Within DFT (r2SCAN), Sc4TiTa3N8 [R-3m] is found to have a states at the Fermi level per eV per atom of its element (Sc 3d) of 0.26, a states at the Fermi level per eV per atom of its element (Ti 3d) of 1.18, a states at the Fermi level per eV per atom of its element (Ta 5d) of 0.74 and a states at the Fermi level per eV per atom of its element (N 2p) of 0.11. Ca3PdPt8 intermetallic [R3m] was studied in DFT (r2SCAN), where its states at the Fermi level per eV per atom of its element (Ca 3d) equals 0.11, its states at the Fermi level per eV per atom of its element (Pd 4d) equals 0.28 and its states at the Fermi level per eV per atom of its element (Pt 5d) equals 0.43. ScMnGa2 intermetallic [Cmcm] was studied in DFT (r2SCAN), where its states at the Fermi level per eV per atom of its element (Sc 3d) equals 0.69, its states at the Fermi level per eV per atom of its element (Mn 3d) equals 0.72, its states at the Fermi level per eV per atom of its element (Ga 4s) equals 0.019 and its states at the Fermi level per eV per atom of its element (Ga 4p) equals 0.22. NbCoPt6 intermetallic [C2/m] was studied in DFT (r2SCAN), where its states at the Fermi level per eV per atom of its element (Nb 4d) equals 0.36, its states at the Fermi level per eV per atom of its element (Co 3d) equals 0.37 and its states at the Fermi level per eV per atom of its element (Pt 5d) equals 0.61. Nb2PdSe4S2 [C2/m] was studied in r2SCAN+rVV10, where its states at the Fermi level per eV per atom of its element (Pd 4d) equals 0.072, its states at the Fermi level per eV per atom of its element (Nb 4d) equals 0.44, its states at the Fermi level per eV per atom of its element (Se 4p) equals 0.070 and its states at the Fermi level per eV per atom of its element (S 3p) equals 0.059. Within DFT (r2SCAN), Pd4Au4Sn intermetallic [I4/mmm] is found to have a states at the Fermi level per eV per atom of its element (Pd 4d) of 0.37, a states at the Fermi level per eV per atom of its element (Au 5d) of 0.11, a states at the Fermi level per eV per atom of its element (Sn 5s) of 0.15 and a states at the Fermi level per eV per atom of its element (Sn 5p) of 0.39. Within DFT (r2SCAN), Sc2Ir3Si4 (scandium iridium silicide) [Cmce] is found to have a states at the Fermi level per eV per atom of its element (Sc 3d) of 0.57, a states at the Fermi level per eV per atom of its element (Ir 5d) of 0.36 and a states at the Fermi level per eV per atom of its element (Si 3p) of 0.22. Within DFT (r2SCAN), IrPt2Cu [R-3m] is found to have a states at the Fermi level per eV per atom of its element (Ir 5d) of 1.45, a states at the Fermi level per eV per atom of its element (Pt 5d) of 1.00 and a states at the Fermi level per eV per atom of its element (Cu 3d) of 0.27. Y4Al5Si2 (yttrium aluminum silicide) [P2/m] was studied in DFT (r2SCAN), where its states at the Fermi level per eV per atom of its element (Y 4d) equals 0.68, its states at the Fermi level per eV per atom of its element (Al 3p) equals 0.30 and its states at the Fermi level per eV per atom of its element (Si 3p) equals 0.17. Zr5Co2Rh intermetallic [I4/mcm] was studied in DFT (r2SCAN), where its states at the Fermi level per eV per atom of its element (Zr 4d) equals 1.05, its states at the Fermi level per eV per atom of its element (Co 3d) equals 0.71 and its states at the Fermi level per eV per atom of its element (Rh 4d) equals 0.27. Within DFT (r2SCAN), TiMn5Co6 intermetallic [Immm] is found to have a states at the Fermi level per eV per atom of its element (Ti 3d) of 0.14, a states at the Fermi level per eV per atom of its element (Mn 3d) of 0.58 and a states at the Fermi level per eV per atom of its element (Co 3d) of 0.51. Within DFT (r2SCAN), Sr3Mg2Al7 intermetallic [R-3m] is found to have a states at the Fermi level per eV per atom of its element (Sr 4d) of 0.47 and a states at the Fermi level per eV per atom of its element (Al 3p) of 0.36. Within DFT (r2SCAN), Y4RuCu2Zn intermetallic [R-3m] is found to have a states at the Fermi level per eV per atom of its element (Y 4d) of 0.77, a states at the Fermi level per eV per atom of its element (Ru 4d) of 0.43, a states at the Fermi level per eV per atom of its element (Cu 3d) of 0.14 and a states at the Fermi level per eV per atom of its element (Zn 3d) of 0.014. Within DFT (r2SCAN), NbMnSi (niobium manganese silicide) [P4/nmm] is found to have a states at the Fermi level per eV per atom of its element (Nb 4d) of 0.74, a states at the Fermi level per eV per atom of its element (Mn 3d) of 0.54 and a states at the Fermi level per eV per atom of its element (Si 3p) of 0.080. La2Rh2PtSi3 (lanthanum rhodium platinum silicide) [Amm2] was studied in DFT (r2SCAN), where its states at the Fermi level per eV per atom of its element (La 5d) equals 0.55, its states at the Fermi level per eV per atom of its element (La 4f) equals 0.077, its states at the Fermi level per eV per atom of its element (Rh 4d) equals 0.35, its states at the Fermi level per eV per atom of its element (Pt 5d) equals 0.19 and its states at the Fermi level per eV per atom of its element (Si 3p) equals 0.29. Within DFT (r2SCAN), Ir3Sn4 [R-3m] is found to have a states at the Fermi level per eV per atom of its element (Ir 5d) of 0.43, a states at the Fermi level per eV per atom of its element (Sn 5s) of 0.045 and a states at the Fermi level per eV per atom of its element (Sn 5p) of 0.24. Within DFT (r2SCAN), Mo2Cr3B2 [C2/m] is found to have a states at the Fermi level per eV per atom of its element (Mo 4d) of 0.59, a states at the Fermi level per eV per atom of its element (Cr 3d) of 0.68 and a states at the Fermi level per eV per atom of its element (B 2p) of 0.057. Tl3Co2Cl8 (thallium cobalt chloride) [C2/m] was studied in r2SCAN+U+rVV10, where its states at the Fermi level per eV per atom of its element (Tl 6s) equals 0.17, its states at the Fermi level per eV per atom of its element (Tl 6p) equals 0.032, its states at the Fermi level per eV per atom of its element (Co 3d) equals 0.98 and its states at the Fermi level per eV per atom of its element (Cl 3p) equals 0.28. Ca2Y2Au3 intermetallic [R-3m] was studied in DFT (r2SCAN), where its states at the Fermi level per eV per atom of its element (Ca 3d) equals 0.43, its states at the Fermi level per eV per atom of its element (Y 4d) equals 1.14 and its states at the Fermi level per eV per atom of its element (Au 5d) equals 0.054. Sc2Mg3AgAu2 intermetallic [P-4m2] was studied in DFT (r2SCAN), where its states at the Fermi level per eV per atom of its element (Sc 3d) equals 1.17, its states at the Fermi level per eV per atom of its element (Ag 4d) equals 0.061 and its states at the Fermi level per eV per atom of its element (Au 5d) equals 0.066. Within r2SCAN+rVV10, Na2UTe3 (sodium uranium telluride) [C2/m] is found to have a states at the Fermi level per eV per atom of its element (U 6d) of 0.056, a states at the Fermi level per eV per atom of its element (U 5f) of 0.86, a states at the Fermi level per eV per atom of its element (Te 5s) of 0.004 and a states at the Fermi level per eV per atom of its element (Te 5p) of 0.065. TiPt2Zn2 intermetallic [Cmmm] was studied in DFT (r2SCAN), where its states at the Fermi level per eV per atom of its element (Ti 3d) equals 1.12, its states at the Fermi level per eV per atom of its element (Pt 5d) equals 0.18 and its states at the Fermi level per eV per atom of its element (Zn 3d) equals 0.006. PuPtH6 (plutonium platinum hydride) [R-3m] was studied in DFT (r2SCAN), where its states at the Fermi level per eV per atom of its element (Pu 6d) equals 0.13, its states at the Fermi level per eV per atom of its element (Pu 5f) equals 1.59, its states at the Fermi level per eV per atom of its element (Pt 5d) equals 0.077 and its states at the Fermi level per eV per atom of its element (H 1s) equals 0.015. Li4TaO4 [I4/m] was studied in DFT (r2SCAN), where its states at the Fermi level per eV per atom of its element (Ta 5d) equals 0.14 and its states at the Fermi level per eV per atom of its element (O 2p) equals 0.009.